{"compound": "Σ7(21-30) GB in Zr with co-segregated Be and Ni", "method": "Our DFT code (PBE)", "grain boundary energy (GBE) [J m-2]": -0.452, "grain-boundary segregation energy E_seg [eV per solute]": -1.37, "grain boundary excess length [Å]": 0.496}
{"compound": "Ta Σ5(210) with C", "method": "VASP (PBEsol)", "grain boundary energy (GBE) [J m-2]": 0.880, "segregation energy of the most weakly bound solute [eV]": -1.03, "grain boundary excess length [Å]": 0.466}
{"compound": "W Σ5(310) with B", "method": "Our DFT code (PBE)", "grain boundary energy (GBE) [J m-2]": 0.092, "segregation energy of the most weakly bound solute [eV]": -4.19, "grain boundary excess length [Å]": 0.409}
{"compound": "Nb Σ3(112) GB + B + C", "method": "VASP (PBEsol)", "grain boundary energy (GBE) [J m-2]": -0.259, "grain-boundary segregation energy E_seg [eV per solute]": -0.423, "grain boundary embrittling potency [eV per solute]": 0.014}
{"compound": "Ag Σ5(210) with B and Be", "method": "PBE", "grain boundary energy (GBE) [J m-2]": -0.094, "work of separation (WoS) [J m-2]": 1.46, "segregation energy of the most weakly bound solute [eV]": -0.634, "grain boundary excess length [Å]": 0.646}
{"compound": "Zr Σ7(21-30) grain boundary with two Si atoms", "method": "PBE", "grain boundary energy (GBE) [J m-2]": -0.167, "grain-boundary segregation energy E_seg [eV per solute]": -1.01, "segregation energy of the most weakly bound solute [eV]": -1.33, "grain boundary excess length [Å]": 0.585}
{"compound": "Σ5(310) grain boundary in iridium with co-segregated boron and hydrogen", "method": "VASP (PBEsol)", "grain boundary energy (GBE) [J m-2]": 0.011, "grain boundary excess length [Å]": 0.632}
{"compound": "Σ5(210) grain boundary in iron with co-segregated boron and zirconium", "method": "spin-polarised PBE", "grain boundary energy (GBE) [J m-2]": -1.95, "grain-boundary segregation energy E_seg [eV per solute]": -2.02, "segregation energy of the most weakly bound solute [eV]": -1.31, "grain boundary excess length [Å]": 1.27}
{"compound": "Σ5(310) grain boundary in aluminum with co-segregated gold and yttrium", "method": "Our DFT code (PBE)", "grain boundary energy (GBE) [J m-2]": -0.747, "work of separation (WoS) [J m-2]": 1.99, "grain-boundary segregation energy E_seg [eV per solute]": -0.993}
{"compound": "Ta Σ5(210) with B and Be", "method": "VASP (PBEsol)", "grain boundary energy (GBE) [J m-2]": -1.08, "grain boundary embrittling potency [eV per solute]": -0.844, "grain boundary excess length [Å]": 0.873}
{"compound": "Al Σ5(210) GB + 2Co", "method": "PBE", "grain boundary energy (GBE) [J m-2]": -0.479, "grain-boundary segregation energy E_seg [eV per solute]": -1.16, "segregation energy of the most weakly bound solute [eV]": -1.32, "grain boundary excess length [Å]": 0.671}
{"compound": "Σ7(21-30) GB in Ti with co-segregated Ni and Ru", "method": "VASP (PBEsol)", "grain boundary energy (GBE) [J m-2]": -0.398, "work of separation (WoS) [J m-2]": 4.01, "grain-boundary segregation energy E_seg [eV per solute]": -1.04}
{"compound": "palladium Σ = 11 (113) coincidence-site-lattice boundary containing yttrium", "method": "VASP (PBEsol)", "grain boundary energy (GBE) [J m-2]": 0.235, "grain boundary embrittling potency [eV per solute]": 0.091, "segregation energy of the most weakly bound solute [eV]": -0.317, "grain boundary excess length [Å]": 0.719}
{"compound": "Cu Σ5(310) with B", "method": "PBE", "grain boundary energy (GBE) [J m-2]": -0.149, "grain-boundary segregation energy E_seg [eV per solute]": -1.33, "segregation energy of the most weakly bound solute [eV]": -1.33, "grain boundary excess length [Å]": 0.477}
{"compound": "Σ5(310) grain boundary in copper with co-segregated boron and titanium", "method": "VASP (PBEsol)", "grain boundary energy (GBE) [J m-2]": -1.07, "grain-boundary segregation energy E_seg [eV per solute]": -1.32, "grain boundary excess length [Å]": 1.14}
{"compound": "Σ7(21-30) GB in Ti with co-segregated Re and Ru", "method": "PBE", "grain boundary energy (GBE) [J m-2]": -0.441, "work of separation (WoS) [J m-2]": 3.72, "grain-boundary segregation energy E_seg [eV per solute]": -1.21, "segregation energy of the most weakly bound solute [eV]": -1.40}
{"compound": "Ta Σ5(310) with B", "method": "VASP (PBEsol)", "grain boundary energy (GBE) [J m-2]": -0.017, "segregation energy of the most weakly bound solute [eV]": -3.06, "grain boundary excess length [Å]": 0.351}
{"compound": "Σ11(113) grain boundary in gold with co-segregated hafnium and platinum", "method": "VASP (PBEsol)", "grain boundary energy (GBE) [J m-2]": -0.051, "work of separation (WoS) [J m-2]": 2.40, "grain boundary excess length [Å]": 0.878}
{"compound": "Σ11(113) Al boundary containing two B solutes", "method": "Our DFT code (PBE)", "grain boundary energy (GBE) [J m-2]": -0.227, "grain-boundary segregation energy E_seg [eV per solute]": -0.585, "grain boundary excess length [Å]": 0.510}
{"compound": "Σ5(210) grain boundary in iron with co-segregated boron and yttrium", "method": "Our DFT code (PBE)", "grain boundary energy (GBE) [J m-2]": -2.58, "grain-boundary segregation energy E_seg [eV per solute]": -2.37, "grain boundary excess length [Å]": 1.42}
{"compound": "Σ5(310) grain boundary in rhodium with co-segregated boron and zirconium", "method": "VASP (PBEsol)", "grain boundary energy (GBE) [J m-2]": -0.217, "grain-boundary segregation energy E_seg [eV per solute]": -1.31, "grain boundary excess length [Å]": 1.24}
{"compound": "Σ7(21-30) GB in Ti with co-segregated Ca and Cl", "method": "Our DFT code (PBE)", "grain boundary energy (GBE) [J m-2]": -0.430, "grain-boundary segregation energy E_seg [eV per solute]": -1.20}
{"compound": "Ru (10-12) TB containing 2 B solutes", "method": "Our DFT code (PBE)", "grain boundary energy (GBE) [J m-2]": -0.265, "grain boundary embrittling potency [eV per solute]": 0.727, "grain boundary excess length [Å]": 0.395}
{"compound": "Ir Σ5(310) with O", "method": "VASP (PBEsol)", "grain boundary energy (GBE) [J m-2]": 0.596, "segregation energy of the most weakly bound solute [eV]": -1.83, "grain boundary excess length [Å]": 0.687}